[r²SCAN+rVV10] polar orthorhombic HfO₂ (space group Pca2_1) with compensating V_O on 3.12% of O sites and Y on 12.5% of cation sites, the dopants filling adjacent cation planes normal to the b axis in turn, stress-free, Hf28Y4O62 cell, uniform polarization reversal with oxygen crossing the cation planes, through Pbcm (remark: not checked against measurements): ΔEsw (switching barrier) = 165.5 meV per formula unit, relative energy of the reversed state (initial state = 0, dopants not redistributed) = 17.6 meV per formula unit, Ps = ΔP/2 along the c axis = 69.3 μC cm⁻²
[r²SCAN+rVV10] Mg-substituted polar orthorhombic HfO₂ with Mg on 6.25% of cation sites and 3.12% of the O sites vacant to compensate it, (111) film at +2% biaxial strain, one quasi-random Hf30Mg2O62 cell, uniform polarization reversal with oxygen crossing the cation planes, through Pbcm (remark: not checked against measurements): ΔEsw (switching barrier) = 185.6 meV per formula unit, relative energy of the reversed state (initial state = 0, dopants not redistributed) = 25.2 meV per formula unit, Ps = ΔP/2 along the c axis = 72.1 μC cm⁻², out-of-plane spontaneous polarization = 41.0 μC cm⁻²
[r²SCAN+rVV10] wurtzite Al0.67Sc0.33N with Y on 16.7% of the cation sites, (0001) film at +2% biaxial strain, one quasi-random Al24Sc16Y8N48 cell, lowest unconstrained path found for polarization reversal in 48 formula units (remark: not checked against measurements): ΔEsw (switching barrier) = 30.0 meV per formula unit
[HSE06 on r²SCAN+rVV10 geometries] Hf₀.₅Zr₀.₅O₂ (Pca2₁), (101) film at +2% biaxial strain, one quasi-random Hf16Zr16O64 cell, uniform polarization reversal with oxygen crossing the cation planes, through Pbcm (remark: not checked against measurements): ΔEsw (switching barrier) = 211.2 meV per formula unit
[r2SCAN] polar orthorhombic (Pca21) Hf0.5Zr0.5O2 with Y on 3.12% of the cation sites and F on 1.56% of the anion sites, stress-free, one quasi-random Zr16Hf15YO63F cell, lowest unconstrained path found for polarization reversal in 32 formula units (remark: not checked against measurements): ΔEsw (switching barrier) = 59.1 meV per formula unit
[LDA] polar orthorhombic (Pca21) HfO2 with Sn on 6.25% of the cation sites, (001) film at +2% biaxial strain, one quasi-random Hf30Sn2O64 cell, uniform polarization reversal with oxygen crossing the cation planes, through Pbcm (remark: not checked against measurements): ΔEsw (switching barrier) = 160.3 meV per formula unit, relative energy of the reversed state (initial state = 0, dopants not redistributed) = 0.2 meV per formula unit, Ps = ΔP/2 along the c axis = 71.0 μC cm⁻²
[r2SCAN] wurtzite polymorph of ZnO with S substituting for 4.17 of every 100 anions, stress-free, Zn48O46S2 cell, lowest unconstrained path found for polarization reversal in 48 formula units (remark: not checked against measurements): ΔEsw (switching barrier) = 58.1 meV per formula unit
[HSE06 on r²SCAN+rVV10 geometries] wurtzite GaN with 8.33% Be and 8.33% Zr on the cation sublattice, stress-free, one quasi-random Ga40Be4Zr4N48 cell, lowest unconstrained path found for polarization reversal in 48 formula units (remark: not checked against measurements): ΔEsw (switching barrier) = 93.6 meV per formula unit
[r2SCAN] polar orthorhombic (Pca21) HfO2 with Y on 6.25% of the cation sites and compensating vacancies on 1.56% of the O sites, (001) film at +1% biaxial strain, one quasi-random Hf30Y2O63 cell, uniform polarization reversal with the polar and spacer layers swapping roles (remark: not checked against measurements): ΔEsw (switching barrier) = 27.0 meV per formula unit, relative energy of the reversed state (initial state = 0, dopants not redistributed) = 12.8 meV per formula unit, Ps = ΔP/2 along the c axis = 43.4 μC cm⁻²
[HSE06 on r²SCAN+rVV10 geometries] polar o-ZrO₂ co-doped on the cation sublattice with Ba (6.25%) and W (6.25%), stress-free, one quasi-random Zr28Ba2W2O64 cell, uniform polarization reversal with oxygen crossing the cation planes, through Pbcm (remark: not checked against measurements): ΔEsw (switching barrier) = 134.1 meV per formula unit
[r2SCAN] wurtzite GaN with 8.33% Li and 16.7% Ti on the cation sublattice, stress-free, one quasi-random Ga36Ti8Li4N48 cell, uniform polarization reversal through the layered hexagonal structure (remark: not checked against measurements): ΔEsw (switching barrier) = 295.0 meV per formula unit, relative energy of the reversed state (initial state = 0, dopants not redistributed) = -2.5 meV per formula unit, Ps = ΔP/2 along the c axis = 130.8 μC cm⁻²
[r²SCAN+rVV10] wurtzite ZnO with 8.33% Li and 8.33% Y on the cation sublattice, stress-free, one quasi-random Zn40Li4Y4O48 cell, uniform polarization reversal through the layered hexagonal structure (remark: not checked against measurements): ΔEsw (switching barrier) = 62.7 meV per formula unit, relative energy of the reversed state (initial state = 0, dopants not redistributed) = -4.4 meV per formula unit, Ps = ΔP/2 along the c axis = 74.1 μC cm⁻²
[HSE06 on r²SCAN+rVV10 geometries] polar o-ZrO₂ co-doped on the cation sublattice with La (6.25%) and Nb (6.25%), (001) film at 0% biaxial strain, one quasi-random Zr28La2Nb2O64 cell, uniform polarization reversal with oxygen crossing the cation planes, through Pbcm (remark: not checked against measurements): ΔEsw (switching barrier) = 154.1 meV per formula unit
[PBEsol] wurtzite GaN with Ca on 8.33% of the cation sites and Si on 8.33% of the cation sites, (0001) film at 0% biaxial strain, one quasi-random Ga40Ca4Si4N48 cell, lowest unconstrained path found for polarization reversal in 48 formula units (remark: not checked against measurements): ΔEsw (switching barrier) = 93.5 meV per formula unit
[HSE06 on r²SCAN+rVV10 geometries] La-substituted polar orthorhombic HfO₂ with La on 6.25% of cation sites and 1.56% of the O sites vacant to compensate it, (111) film at -1% biaxial strain, one quasi-random Hf30La2O63 cell, lowest unconstrained path found for polarization reversal in 32 formula units (remark: not checked against measurements): ΔEsw (switching barrier) = 43.2 meV per formula unit
[HSE06 on r²SCAN+rVV10 geometries] wurtzite-structure ZnS with 41.7% of its cation sites occupied by Cd, stress-free, one quasi-random Zn28Cd20S48 cell, uniform polarization reversal through the layered hexagonal structure (remark: not checked against measurements): ΔEsw (switching barrier) = 279.2 meV per formula unit